Simulation summary

DD-r2SCANH predicts that Sr$_2$SnBr$_8$ in No. 12 has an optical reflectivity at a wavelength of 589 nm of 9.950 %, a refractive index at 589 nm of 1.922, an extinction coefficient at 589 nm of 0.000, a refractive index at 193 nm of 2.347 and an extinction coefficient at 193 nm of 0.163.
r2SCAN+D3(BJ) gives FePtSe in No. 164 (on the lattice of FeNiSe) an optical reflectivity at a wavelength of 589 nm of 56.22 %, a refractive index at 589 nm of 2.533, an extinction coefficient at 589 nm of 3.265, a refractive index at 193 nm of 1.984 and an extinction coefficient at 193 nm of 1.998.
BEEF-vdW predicts that SrCaFeGeO$_6$ in No. 216 (on the lattice of SrCaFeSnO6) has an optical reflectivity at a wavelength of 589 nm of 32.53 %, a refractive index at 589 nm of 1.431, an extinction coefficient at 589 nm of 1.604, a refractive index at 193 nm of 2.031 and an extinction coefficient at 193 nm of 0.800.
DFT-r2SCAN gives PbSn2ZnTe4 in Pmm2 (at 0.5 GPa) an optical reflectivity at a wavelength of 589 nm of 53.64 %, a refractive index at 589 nm of 4.620, an extinction coefficient at 589 nm of 2.877, a refractive index at 193 nm of 1.259 and an extinction coefficient at 193 nm of 1.882.
DFT-r2SCAN predicts that Ti$_3$Fe$_4$Sn in No. 123 has an optical reflectivity at a wavelength of 589 nm of 56.12 % and a refractive index at 193 nm of 1.236.
DFT-r2SCAN gives La$_2$Pt$_4$InPb$_3$ in No. 115 (on the lattice of La2Pt4InSn3) an optical reflectivity at a wavelength of 589 nm of 51.36 %, a refractive index at 589 nm of 2.670, an extinction coefficient at 589 nm of 2.913, a refractive index at 193 nm of 1.564 and an extinction coefficient at 193 nm of 1.970.
DFT-PBEsol gives Hf$_3$NbC$_2$Si$_2$ in No. 156 an optical reflectivity at a wavelength of 589 nm of 46.23 %, a refractive index at 589 nm of 3.263, a refractive index at 193 nm of 2.027 and an extinction coefficient at 193 nm of 2.237.
DFT-r2SCAN predicts that ScCdGa in P-6m2 has an optical reflectivity at a wavelength of 589 nm of 49.70 %, a refractive index at 589 nm of 3.178, an extinction coefficient at 589 nm of 2.796, a refractive index at 193 nm of 0.732 and an extinction coefficient at 193 nm of 2.174.
As measured, BiF3 (cubic, Fm-3m) has a refractive index of 1.74 (at 589 nm). G0W0+BSE predicts that BiF$_3$ in No. 63 has an optical reflectivity at a wavelength of 589 nm of 10.56 % and a refractive index at 589 nm of 1.963.
DFT-PBEsol gives IrRh$_6$In in No. 123 (+3% uniaxial strain along [001], other dimensions held) an optical reflectivity at a wavelength of 589 nm of 75.99 %, a refractive index at 589 nm of 2.427, an extinction coefficient at 589 nm of 5.355, a refractive index at 193 nm of 0.962 and an extinction coefficient at 193 nm of 1.799.
r2SCAN+rVV10 predicts that WMoPd$_4$ in No. 123 (+4.5% shear strain between [001] and [110]) has an optical reflectivity at a wavelength of 589 nm of 62.52 %, a refractive index at 589 nm of 2.401, an extinction coefficient at 589 nm of 3.749, a refractive index at 193 nm of 1.086 and an extinction coefficient at 193 nm of 2.415.
DFT-r2SCAN gives CaIrPd in No. 74 (on the lattice of CaIrNi) an optical reflectivity at a wavelength of 589 nm of 66.41 %, a refractive index at 589 nm of 2.489, an extinction coefficient at 589 nm of 4.179, a refractive index at 193 nm of 1.188 and an extinction coefficient at 193 nm of 1.583.
r2SCAN+D3(BJ) gives Sn$_4$S$_2$Se$_5$Te in No. 156 an optical reflectivity at a wavelength of 589 nm of 32.28 %, a refractive index at 589 nm of 3.443, an extinction coefficient at 589 nm of 0.771, a refractive index at 193 nm of 1.776 and an extinction coefficient at 193 nm of 2.530.
DFT-r2SCAN predicts that CoNi3Ge2 in P4mm (+0.8% biaxial strain in the (001) plane) has an optical reflectivity at a wavelength of 589 nm of 55.25 %, a refractive index at 589 nm of 3.387, an extinction coefficient at 589 nm of 3.321, a refractive index at 193 nm of 1.391 and an extinction coefficient at 193 nm of 2.078.
G0W0+BSE predicts that Ge$_2$SiN$_4$ in No. 122 (+2% uniaxial strain along [001], other dimensions held) has an optical reflectivity at a wavelength of 589 nm of 14.71 % and a refractive index at 589 nm of 2.245.
vdW-DF2 gives InAl2N2As in P3m1 (remark: doubtful) an optical reflectivity at a wavelength of 589 nm of 32.04 % and a refractive index at 589 nm of 1.813.